LAK on r2SCAN geometries predicts that a Ga atom (bonded to 4 O; 3.58 Å from the defect) at interstitial H (charge -1; as H on metal; nearest metals Zn at 1.7 Å, Zn at 1.8 Å, Ga at 2.5 Å, Zn at 3.1 Å and Ga at 3.3 Å) in amorphous ternary oxide containing gallium and zinc in a mole ratio of 1 to 1 (remark: such values missed their lab check; a learned potential made the glass; usually not the lowest form at this charge) has a ⁷¹Ga NMR quadrupolar coupling parameter C_Q of 12.7 MHz.
r2SCAN on HSE06 geometries predicts that a B_C-B_C pair in 4H-carborundum (4H polytype, charge +1, spin 1/2, on the quasi-cubic site of C and the quasi-cubic site of C, about C1 symmetry, nucleus: Si with 3 C at 1.88 to 1.89 Å and 1 B at 1.95 Å, 3.46 Å from the atom with the most spin) (remark: probably depends on the cell's size; the isotropic part lacks core polarization) has an A_iso(²⁹Si) of 9.84 MHz and a b(²⁹Si) (A∥ = a + 2b) of -3.39 MHz.
r2SCAN ΔSCF on r2SCAN+rVV10 geometries gives an O atom (bonded to Mo) of intact adsorbed MoOCl4 on amorphous SiO2 with 4.1 OH per nm² (coverage 0.69 per nm²) (remark: not checked against measurements; one small patch, and a learned potential made the glass; the surface is metastable, as it has a lower form) an O 1s BE shift (reference: O attached to Mo in MoOCl4 vapor) of -1.14 eV, an O 1s CLS in the initial-state approximation, relative to O bonded to Mo in isolated MoOCl4 molecules of -0.43 eV and a final-state term of ΔBE(O 1s) vs. gas-phase MoOCl4 (reference O bonded to Mo) of -0.71 eV.
ωB97M-V without VV10//ωB97X-D3(BJ) predicts that gaseous GeHFCl2 (name: dichlorofluorogermane) has a molecular dipole moment of 1.90 D.
r2SCAN predicts that an O atom (bonded to 3 Ga at 1.88 to 1.91 Å) in amorphous Ga2O3 (defect-free, quenched sample 2) (remark: such values missed their lab check; a learned potential made the glass) has a ¹⁷O QCC (C_Q) of 4.91 MHz and an EFG asymmetry parameter η of 0.63.
PBEsol ΔSCF on r2SCAN+rVV10 geometries predicts that a Si atom (bonded to N and 3 C; one of 2 alike) of intact adsorbed SiMe3(NHSiMe3) on hydroxylated m-HfO2(-111) with terminal and bridging OH coverages of 2.3 and 2.3 nm⁻² (surface coverage 0.76 nm⁻²) (remark: not checked against measurements) has a core-level Si 2p3/2 binding-energy shift (relative to Si bonded to N and 3 C in gaseous SiMe3(NHSiMe3)) of -0.09 eV.
transition-state theory on HSE06-D3(BJ)//r2SCAN+rVV10 predicts that the reaction GeH4(g) → GeH3* + H* (dissociative adsorption) at two neighbouring atoms of a step's edge (bare Si and bare Si) on otherwise H-covered Si(001)-2×1 with unrebonded SB steps (4.73 nm² cell) (remark: r2SCAN+rVV10 missed its lab check on barriers; a spin crossing wasn't calculated) has a log k (base 10, s⁻¹) referenced to the adsorbed state, T = 800 °C of 10.5.
r2SCAN predicts that an In atom (neighbours O at 2.12, 2.13, 2.13, 2.15 and 2.16 Å; nearest metal Zn at 2.93 Å; 2.58 Å from the defect) at an O vacancy (charge +1; the missing O was bonded to 2 In and 2 Zn; nearest metals Zn at 2.1 Å, Zn at 2.2 Å, In at 2.3 Å, In at 2.6 Å and Zn at 3.3 Å) in amorphous ternary oxide containing indium and zinc in a mole ratio of 1 to 2 (remark: a learned potential made the glass; it may ionize in a larger cell; this form is never the stable one in HSE06) has a s-orbital spin population in the atom's PAW sphere of 0.002 electrons, a np↑ − np↓ within the atomic PAW sphere of 0.001 electrons and a d contribution to the atomic spin moment inside the PAW sphere of 0.000 electrons.
r2SCAN with semicore states gives an In atom (bonded to 4 O at 2.05 to 2.07 Å) in amorphous InGaZnO4 of low density (4.75 g/cm³) (defect-free, quenched sample 2) (remark: such values missed their lab check, which had only other elements; a learned potential made the glass) a C_Q(¹¹⁵In) of 136 MHz.
PBEsol on HSE06 geometries predicts that an O vacancy with added H (charge +3; 2.2 Å into the amorphous In3GaZn2O8 from the interface; nearest its centre are H at 0.0 Å, O at 1.0 Å and O at 1.9 Å) in a stack of amorphous Al2O3 on amorphous In3GaZn2O8 (remark: atoms' shifts narrowly missed their lab check; one small model of the interface; includes a wider rearrangement of the stack; atoms move off their sites; the passivant doesn't stay bonded at the defect) has a defect-induced initial-state In 3d CLS of a single atom at 3.4 Å from the centre of the defect of 0.63 eV, a defect-induced initial-state O 1s CLS of a single atom at 3.6 Å from the centre of the defect of 0.81 eV and a defect-induced initial-state O 1s CLS of a single atom at 3.7 Å from the centre of the defect of 0.27 eV.
PBEsol + non-self-consistent spin-orbit coupling on rescaled r2SCAN geometries gives a free-standing wire, 0.47 nm across and running along [111], of molybdenum in Im-3m (3 atoms in one repeat length) (remark: the relaxation wasn't fully converged; functionals differ widely on its moments) a g(EF), electronic density of states per atom at the Fermi level of 1.93 states/(eV atom).
rev-vdW-DF2 gives a supported Al_3 cluster on a single layer of WSe2 (no reaction with the surface) (remark: the same calculation in r2SCAN+rVV10 missed its lab check) an energy of the heaped or upright form less the flat-lying form of 0.22 eV.
optB88-vdW//rev-vdW-DF2 gives the reaction Rh(CH2CHCHCH2)(Cp)* → Rh(Cp)* + CH2CHCHCH2* on Rh(111) (remark: this method puts whole depositions too far uphill) a ΔE of reaction with adsorbates at infinite separation of -0.59 eV.
r2SCAN-D4//ωB97X-D3(BJ) gives gaseous Mo(PMe3)2⁻ (sextet, anion of: bis(trimethylphosphine)molybdenum) (remark: a ground state's spin is unsure; more diffuse functions might bind the anion more; the ion is at best metastable) an electronic energy difference E(quartet) − E(sextet) of 0.13 eV.
RPBE-D3//r2SCAN+rVV10 gives AlCl3 adsorbed on Ge(110), with one H on each top Ge atom (coverage 0.74 per nm², intact) (remark: not checked against measurements; counts from the monomer, though the vapour can be largely dimers) an adsorption energy (negative if bound) of -0.76 eV.
r2SCAN-D4//ωB97X-D3(BJ) predicts that TaCl5⁻ formation from gaseous TaCl5(AsH3) by electron-induced dipolar dissociation with loss of AsH3⁺ (remark: not checked against measurements) has a thermodynamic threshold (T = 0 K) of 7.79 eV.
PBE0-D3(BJ)//ωB97X-D3(BJ) predicts that cleavage of the InCl–H bond in gas-phase InHCl (remark: not checked against measurements) has a bond dissociation energy at 0 K of 0.78 eV.
r2SCAN-D4/SMD//B3LYP-D4 predicts that Si–O bond cleavage in Si(OH)3-OPO(OH)2 (a cluster model of phosphosilicate glass) by HF2⁻ in aqueous solution (explicit solvation by 3 further H2O, 1 mol dm⁻³ etchant, by an associative mechanism) (remark: this method missed its lab check) has a Gibbs energy of activation at 25 °C taken as the largest increase from the reactants or any preceding minimum of 33.3 kJ/mol and a log10 k (Eyring, per bond, k in s⁻¹, 25 °C, 1 M etchant) of 7.0.
r2SCAN gives an O atom (bonded to 2 In and 1 Ga at 1.85 to 2.19 Å) in amorphous mixed oxide of indium, gallium and zinc in the atomic proportions 4:1:1 (no defects, quench #2) (remark: such values missed their lab check; a learned potential made the glass) a ¹⁷O QCC (C_Q) of 4.50 MHz and an EFG asymmetry parameter η of 0.65.
HSE06 on r2SCAN geometries gives an O atom (bonded to 1 Ga and 3 Zn; 3.06 Å from the defect) at an O vacancy (charge 0; the missing O was bonded to 1 In, 1 Ga and 2 Zn; nearest metals Ga at 1.7 Å, In at 1.9 Å, Zn at 2.4 Å, Zn at 2.9 Å and Zn at 2.9 Å) in amorphous mixed oxide of indium, gallium and zinc in the atomic proportions 3:1:2 (remark: such values missed their lab check; a learned potential made the glass; includes a lasting rearrangement of the glass) a ¹⁷O QCC (C_Q) of 3.21 MHz.
r2SCAN gives the point defect V_N in aluminium nitride (total magnetic moment 0 μB for q = +1 and 1 μB for q = 0) (remark: this method missed its lab check) a (0/+) donor level above the valence band of 3.61 eV and a donor ionization energy (0/+) of 1.29 eV.
HSE06 gives the point defect Cl_i in indium(III) nitride a nearest-neighbour Cl–N distance, charge state +1 of 1.74 Å.
r2SCAN predicts that cleavage along a (110) plane decorated with H interstitials in gallium(III) arsenide in F-43m (Ga and As outermost on both fracture surfaces, cleaved across a 2.00 Å interplanar gap, 8.8 H atoms/nm² in the plane (2 per primitive planar cell), neutral supercell) (remark: the guests' form in the crystal is probably only metastable) has a rigid decohesion energy at an opening of 0.25 Å of 0.159 J/m^2, a rigid decohesion energy at an opening of 0.45 Å of 0.424 J/m^2, a rigid decohesion energy at an opening of 0.6 Å of 0.652 J/m^2, a rigid decohesion energy at an opening of 0.65 Å of 0.729 J/m^2, a rigid decohesion energy at an opening of 0.9 Å of 1.099 J/m^2 and a rigid decohesion energy at an opening of 1.4 Å of 1.671 J/m^2.
LAK on r2SCAN geometries gives β-Ga2O3 (C2/m) with F on 1.67% of the O sites (9.5×10²⁰ cm⁻³) (periodic array of neutral dopants, site beside 3 Ga (1 of them tetrahedral), at the undoped r2SCAN lattice, site symmetry m, no spin-orbit coupling) (remark: not checked against measurements; another form is close in energy, and other methods may prefer it) an EF − E_CBM of the pure host at equal electron concentration with a homogeneous compensating background charge of 1.026 eV.
r2SCAN+rVV10 gives MoCl5 adsorbed on clean Ta(110) surface (1.23 nm² supercell) (remark: a lower, reacted state exists) a molecular adsorption energy (negative if bound) of -8.87 eV.
rev-vdW-DF2 predicts that solid Ga(PMe3)H3 (molecular crystal, SG P21/m, 2 f.u./primitive cell) has a calculated density of 1.431 g/cm³, a unit cell dimension along the unique axis of 9.152 Å and a frequency of the lowest optical mode at the Γ point of 42 1/cm.
r2SCAN+rVV10 predicts that a short-circuited SrRuO3/PbTiO3/SrRuO3 (001) capacitor with a tetragonal P4mm film and SrO-terminated electrodes (17 cation planes thick, ending in TiO2, cubic perovskite SrRuO3 strained to fit the film, abrupt single-domain model, with Sn in place of all the outermost cations at its top interface) (remark: not checked against measurements) has a net energy change on reversing the polarization from down to up of 0.32 J/m^2.
r2SCAN predicts that interstitial C in Ir in Fm-3m (108-site supercell) has a Bader charge on C of -0.61 e, a d_min(C-Ir) of 2.03 Å, a number of atoms in the first coordination shell around C of 6, a relaxation volume ΔV_rel of 8.3 Å³ and a mean diagonal elastic dipole component (P11 + P22 + P33)/3 of 19.7 eV.
DD-PBE0 on r2SCAN+rVV10 geometries predicts that a (101)-oriented TiO2/SiO2 superlattice in the rutile structure (alternating 1 and 3 cation planes, zero stress, space group P21) (remark: not checked against measurements) has a calculated band-gap energy of 3.60 eV.
detailed balance with unit sticking on optB88-vdW//rev-vdW-DF2 predicts that NH3 on the (110) surface of tungsten (remark: the same calculation in rev-vdW-DF2 missed its lab check on binding energies) has a log10(kd/s⁻¹) for desorption at 200 °C of 3.6, a log10(kd/s⁻¹) for desorption at 300 °C of 5.6 and a log10(kd/s⁻¹) for desorption at 400 °C of 7.0.
r2SCAN-D4/SMD//B3LYP-D4 with 12 explicit outer waters predicts that the aqueous half-reaction [Cr(OH)2(H2O)4]⁺ + e⁻ ⇌ [Cr(OH)2(H2O)2] + 2 H2O (remark: the method's mean absolute error on like measurements is 0.30 V) has a standard electrode potential relative to the standard hydrogen electrode (SHE) of -1.19 V.
r2SCAN+rVV10//rev-vdW-DF2 gives RuCl(CO)2* → RuCl(CO)* + CO* on Ru(0001) (remark: the same calculation in rev-vdW-DF2 missed its lab check) an activation energy (Ea) relative to the adsorbed reactant state of 0.10 eV.